{"compound": "Mn2F7", "space_group": "C2/c", "method": "r2SCAN+U+rVV10", "field gradient Vzz (Mn) [×10²¹ V/m²]": 1.64, "field gradient's asymmetry (Mn)": 0.81, "quadrupole coupling size (Mn) [MHz]": 13.1, "highest NQR line (Mn) [MHz]": 3.57}
{"compound": "CaCr2O7", "space_group": "P21", "method": "r²SCAN", "field gradient Vzz (Ca) [×10²¹ V/m²]": 2.29, "field gradient's asymmetry (Ca)": 0.77, "quadrupole coupling size (Ca) [MHz]": 2.26, "highest NQR line (Ca) [MHz]": 0.454}
{"compound": "Ti6MnFe", "space_group": "I4/mmm", "method": "r²SCAN", "field gradient Vzz (Mn) [×10²¹ V/m²]": -0.94, "field gradient's asymmetry (Mn)": 0.00, "quadrupole coupling size (Mn) [MHz]": 7.48, "highest NQR line (Mn) [MHz]": 2.24, "field gradient Vzz (Fe) [×10²¹ V/m²]": 0.37, "field gradient's asymmetry (Fe)": 0.01}
{"compound": "C10H26Cl2N6NiO8", "space_group": "P-1", "method": "r2SCAN+rVV10", "field gradient Vzz (Ni) [×10²¹ V/m²]": 0.61, "field gradient's asymmetry (Ni)": 0.92, "quadrupole coupling size (Ni) [MHz]": 2.38, "highest NQR line (Ni) [MHz]": 1.35, "field gradient Vzz (Cl) [×10²¹ V/m²]": 2.08, "field gradient's asymmetry (Cl)": 0.92}
{"compound": "Sc3Ni4Sn2Si2", "space_group": "Immm", "method": "r²SCAN", "field gradient Vzz (Ni) [×10²¹ V/m²]": -1.88, "field gradient's asymmetry (Ni)": 0.76, "quadrupole coupling size (Ni) [MHz]": 7.38, "highest NQR line (Ni) [MHz]": 4.03, "field gradient Vzz (Sn) [×10²¹ V/m²]": 10.5, "field gradient's asymmetry (Sn)": 0.14}
{"compound": "CsAcMo2O7", "space_group": "P4/mmm", "method": "r2SCAN+U", "field gradient Vzz (Cs) [×10²¹ V/m²]": 1.22, "field gradient's asymmetry (Cs)": 0.00, "quadrupole coupling size (Cs) [MHz]": 0.102, "highest NQR line (Cs) [MHz]": 0.022, "field gradient Vzz (Ac) [×10²¹ V/m²]": -3.52, "field gradient's asymmetry (Ac)": 0.00}
{"compound": "K2Cu2SeS", "space_group": "Amm2", "method": "r2SCAN+rVV10", "field gradient Vzz (S) [×10²¹ V/m²]": -5.41, "field gradient's asymmetry (S)": 0.51, "quadrupole coupling size (S) [MHz]": 9.08, "highest NQR line (S) [MHz]": 4.73}
{"compound": "Rb5Nb2S4Br9", "space_group": "Immm", "method": "r2SCAN+rVV10", "field gradient Vzz (Nb) [×10²¹ V/m²]": 11.1, "field gradient's asymmetry (Nb)": 0.23, "quadrupole coupling size (Nb) [MHz]": 85.9, "highest NQR line (Nb) [MHz]": 14.3, "field gradient Vzz (S) [×10²¹ V/m²]": 18.5, "field gradient's asymmetry (S)": 0.21}
{"compound": "LaAu4Ga2Al", "space_group": "R-3m", "method": "r²SCAN", "field gradient Vzz (Ga) [×10²¹ V/m²]": 6.79, "field gradient's asymmetry (Ga)": 0.00, "quadrupole coupling size (Ga) [MHz]": 28.1, "highest NQR line (Ga) [MHz]": 14.0, "field gradient Vzz (Al) [×10²¹ V/m²]": 0.45, "field gradient's asymmetry (Al)": 0.00}
{"compound": "La3SnO", "space_group": "Cmmm", "method": "r2SCAN+rVV10", "field gradient Vzz (Sn) [×10²¹ V/m²]": 7.73, "field gradient's asymmetry (Sn)": 0.43, "field gradient Vzz (O) [×10²¹ V/m²]": -2.60, "field gradient's asymmetry (O)": 0.04, "quadrupole coupling size (O) [MHz]": 1.61, "highest NQR line (O) [MHz]": 0.483}
{"compound": "CsRb2K(TeO3)2", "space_group": "P321", "method": "r²SCAN", "field gradient Vzz (Te) [×10²¹ V/m²]": -37.3, "field gradient's asymmetry (Te)": 0.00, "field gradient Vzz (O) [×10²¹ V/m²]": 10.7, "field gradient's asymmetry (O)": 0.15, "quadrupole coupling size (O) [MHz]": 6.61, "highest NQR line (O) [MHz]": 1.97}
{"compound": "ZnNiRhO4", "space_group": "Imma", "method": "r2SCAN+U", "field gradient Vzz (Zn) [×10²¹ V/m²]": 0.40, "field gradient's asymmetry (Zn)": 0.49, "quadrupole coupling size (Zn) [MHz]": 1.18, "highest NQR line (Zn) [MHz]": 0.339, "field gradient Vzz (Ni) [×10²¹ V/m²]": 1.49, "field gradient's asymmetry (Ni)": 0.46}